Simulation summary

We ran r²SCAN on Cu17Ag23 in P1, triclinic and found that its bulk modulus is 121 GPa.

We ran r2SCAN+rVV10 on the (201) facet of Cs3Hg4 in C2/m, monoclinic and found that its surface energy is 0.29 J/m².

When Lu6WBi2 in P-62m, hexagonal is calculated with r²SCAN, the volume is 26.9 Å³ per atom.

We ran a hydrogen-like model (on r2SCAN+rVV10's band mass) on an interstitial phosphorus atom (P_i) in Hg2CdTe2S in Cmc21, orthorhombic (remark: a hydrogen-like estimate) and found that its defect's donor level, below the conduction-band bottom is 0.00 eV.

When ordered Mg0.25Cd0.75Te in P-43m, cubic (start: r²SCAN, carriers: electrons) is calculated with G0W0 from r2SCAN, with spin-orbit coupling where it matters, averaged at 300 K, the mean electron mass by G0W0 is 0.14 mₑ.

When the (010) surface of BaAg2Te2 in Pnma is calculated with r2SCAN+rVV10, the surface energy is 0.60 J/m².

When ScSb15O24 in Pm is calculated with r2SCAN, without spin-orbit coupling, over all directions, the electron effective mass is 1.84 electron masses.

We ran HSE06+D3 on MgC2S2O6F6 in R-3 and found that its magnetic moment is 0.00 μB per atom.